- vacancy-ordered double perovskite Cs2TeCl6, at 3 GPa: r2SCAN lowest optical phonon at the zone centre (negative if imaginary) 60.23 cm⁻¹, mean electronic relative permittivity 3.619
- NbMoS3Se in P3m1: PBE+D3(BJ) energy of formation -0.98 eV/atom
- LaFeO3 in Pm-3m, at 3 GPa: MACE-MPA-0 (machine-learned potential) enthalpy relative to the R-3c structure 86.61 meV/atom
- CsSnI2Br in P4/mmm, +1.6% biaxial strain in the (001) plane: MACE-MPA-0+D3(BJ) (machine-learned potential) energy relative to the unstrained cell 3.118 meV/atom, mean in-plane stress, positive in tension 0.676 GPa
- MgSe in P63mc: PBE static permittivity 7.3
- Ca2TiPtO6 in C2/m: PBEsol hole mass (harmonic mean over directions) 2.763 m_e
- tetragonal GeS2 in I-42d, -1% biaxial strain in the (110) plane: PBEsol hole mass (harmonic mean over directions) 0.569 m_e, energy relative to the unstrained cell 0.830 meV/atom, mean in-plane stress, positive in tension -0.430 GPa
- rutile HfO2: SCAN calculated band gap 4.41 eV; vs lab value: HfO2 (amorphous): band gap = 5.7 eV (electron energy loss spectroscopy)
- SnSi4C5 in P3m1: GFN1-xTB (tight binding) lowest optical phonon at the zone centre (negative if imaginary) 87.99 cm⁻¹
- In5Cl9 in R-3c, at 6 GPa: PBEsol calculated smallest direct gap 2.046 eV
- MgZnSe2 in R-3m, -2% uniaxial strain along [0001]: PET-OMat-S (machine-learned potential) energy relative to the unstrained cell 2.381 meV/atom, uniaxial stress, positive in tension -1.903 GPa
- SmPtSi3 in I4mm, -1.5% biaxial strain in the (001) plane: PBE lattice constant a 4.240 Å, lattice constant c 9.864 Å, density 8.047 g/cm³, mean distance to the nearest neighbour 2.551 Å, shortest distance from Sm to its first shell of neighbours 3.130 Å, longest distance from Sm to its first shell of neighbours 3.444 Å
- WMo3S3Se5 in P3m1, +3% biaxial strain in the (0001) plane: GFN1-xTB (tight binding) volume 19.8 Å³/atom
- Sn2Ge2Se5S3, 2D sheet, +1.2% biaxial strain in its plane: HSE06@PBE (remark: doubtful) ionization energy 6.56 eV
- Pt2Ni2SiGe3 in Pm: r2SCAN energy of formation -0.44 eV/atom
- GaAlN2 in P3m1: PBEsol (remark: without LO-TO splitting) top optical phonon 700 cm-1
- RuTaO4 in Cmmm: SevenNet-l3i5 (machine-learned potential) bulk modulus 251 GPa
- Li8PbGeO8 in Amm2: PBEsol+U (remark: doubtful) hole mass (harmonic mean over directions) 1.377 m_e
- ZrTa3Nb4N8 in P3m1, +0.5% biaxial strain in the (0001) plane: r2SCAN lattice constant a 2.999 Å, lattice constant c 22.34 Å, density 10.66 g/cm³, mean distance to the nearest neighbour 2.211 Å, shortest distance from Nb to its first shell of neighbours 2.182 Å, longest distance from Nb to its first shell of neighbours 2.237 Å
- TiVO4 in C2/c: SevenNet-0 (machine-learned potential) volume 10.6 Å³/atom
- SbInS2 in P-6m2: r2SCAN (remark: doubtful: it includes the strain energy of another functional's geometry) energy of formation -0.06 eV/atom
- Be3ZnSSe3 in R3m: PBE (remark: without LO-TO splitting) top optical phonon 552 cm-1
- YMoSe3 in P3m1, -1.5% uniaxial strain along [11-20]: PBE+D3(BJ) mean transverse strain 0.491 %
- K3Cl2I in P-6m2, at 8 GPa: WC mean electron mass 0.49 m_e